* P2S3 [P21/m]: SOGGA11 reflectance at 589 nm 54.73 %, refractive index at 589 nm 3.496, extinction coefficient at 589 nm 3.267, refractive index at 193 nm 1.593, extinction coefficient at 193 nm 1.762
* BaAl2PbO6 [P21/c], external pressure of 2.5 GPa: mBJ calculated smallest direct gap 2.941 eV
* GaAl4AsSb4 [Imm2]: DFT-PBEsol hole mass (harmonic mean over directions) 0.147 m_e
* Sb4AlP5 [I-4m2]: DFT-r2SCAN density 4.256 g/cm³, mean distance to the nearest neighbour 2.566 Å, lattice constant a 3.837 Å, lattice constant c 35.46 Å, mean distance from the Sb site to its 4 nearest neighbours 2.684 Å
* LaMn2Si2N [Cmmm], uniaxially strained by -1% along [100]: MACE-MPA-0 (machine-learned potential) volume 14 Å³ per atom
* TaVSi6C8 [Pm], uniaxially strained by -1.5% along [100]: LAK net moment 0.1 μB per atom
* Pb2RuTaO6 [P4/mmm], (110) biaxial strain, ε∥ = +2%, ε⊥ = 0: DFT-PBEsol calculated band gap 0.0 eV
* Zn5Ir6Al [Immm]: DFT-PBEsol elastic Debye temperature 353.0 K
* SrMg2Zn6 [Immm]: MACE-MPA-0 (machine-learned potential) energy of formation -0.1 eV per atom
* Ta2Nb2Cr6CoNi [P2/m]: MACE-MPA-0 (machine-learned potential) lowest optical phonon at the zone centre (negative if imaginary) -30.50 cm⁻¹
* HfTiIr4Zn2 [P4/mmm], P4/mmm-ordered, unlike-pair fraction 100%: DFT-PBEsol volume 15 Å³ per atom
* LiCaH3 [Pm-3m]: PET-OMat-S+D3(BJ) (machine-learned potential) volume 9 Å³ per atom
* Co2Ge [Pnma], uniaxial [010] strain of +1.6%, laterally clamped: PBEsol+DMFT largest lasting moment of a d shell in the paramagnet 0.373 μB, largest instantaneous moment of a d shell 1.446 μB, mass enhancement of the quasiparticles 1.695
* Ba3Mg2Cu2Sb4 [P-3m1]: vdW-DF3-opt2 elastic constant C33 69.72 GPa, elastic constant C44 30.85 GPa, Poisson's ratio (Hill average) 0.230, longitudinal speed of sound in a polycrystal 3.920 km/s, transverse speed of sound in a polycrystal 2.322 km/s, elastic Debye temperature 246.4 K
* CrB-type ScSi [Cmcm]: DFT-r2SCAN density of states within about 0.2 eV of the Fermi level 0.485 states/eV per atom, mean Fermi velocity 4.606 10⁵ m/s
* CaS2C2O6F6 [R-3], +1.2% biaxial strain in the (0001) plane: PET-OMat-S+D3(BJ) (machine-learned potential) volume 16 Å³ per atom